a shorted capacitor of wurtzite Al0.67Sc0.33N (0001) between Al(111) electrodes, 10 cation planes thick, ordered alloy with zigzag chains of the rarer cation, fcc Al strained to fit the film, abrupt single-domain model, planes counted from the interface that the polarization points away from
functional: r2SCAN+rVV10
remark: not checked against measurements; an electrode reconstructed
out-of-plane polar displacement of cations relative to anions in cation layer 7: 0.51 angstrom
out-of-plane polar displacement of cations relative to anions in cation layer 8: 0.50 angstrom
out-of-plane polar displacement of cations relative to anions in cation layer 9: 0.50 angstrom
out-of-plane polar displacement of cations relative to anions in cation layer 10: 0.55 angstrom

wurtzite AlN(0001) capacitor with Ru(0001) electrodes under short-circuit boundary conditions, 12 cation planes thick, hcp Ru strained to fit the film, abrupt single-domain model, planes counted from the interface that the polarization points away from
functional: r2SCAN+rVV10
remark: not checked against measurements
out-of-plane polar displacement of cations relative to anions in cation layer 7: 0.59 angstrom
out-of-plane polar displacement of cations relative to anions in cation layer 8: 0.59 angstrom
out-of-plane polar displacement of cations relative to anions in cation layer 9: 0.59 angstrom
out-of-plane polar displacement of cations relative to anions in cation layer 10: 0.59 angstrom
out-of-plane polar displacement of cations relative to anions in cation layer 11: 0.59 angstrom
out-of-plane polar displacement of cations relative to anions in cation layer 12: 0.63 angstrom

(0001)-oriented wurtzite ZnO between short-circuited silicon-terminated NiSi2(111) electrodes, 8 cation planes thick, fluorite-type NiSi2 strained to fit the film, abrupt single-domain model, planes counted from the interface that the polarization points away from
functional: r2SCAN+rVV10
remark: not checked against measurements
out-of-plane polar displacement of cations relative to anions in cation layer 7: 0.64 angstrom
out-of-plane polar displacement of cations relative to anions in cation layer 8: 0.70 angstrom

P4mm BaTiO3(001) slab between two SrO-terminated SrVO3(001) electrodes held at the same potential, 17 cation planes thick, ending in TiO2, cubic perovskite SrVO3 strained to fit the film, abrupt single-domain model, planes counted from the interface that the polarization points away from
functional: r2SCAN+rVV10
remark: not checked against measurements
out-of-plane polar displacement of cations relative to anions in cation layer 7: 0.11 angstrom
out-of-plane polar displacement of cations relative to anions in cation layer 8: 0.09 angstrom
out-of-plane polar displacement of cations relative to anions in cation layer 9: 0.11 angstrom
out-of-plane polar displacement of cations relative to anions in cation layer 10: 0.09 angstrom
out-of-plane polar displacement of cations relative to anions in cation layer 11: 0.11 angstrom
out-of-plane polar displacement of cations relative to anions in cation layer 12: 0.09 angstrom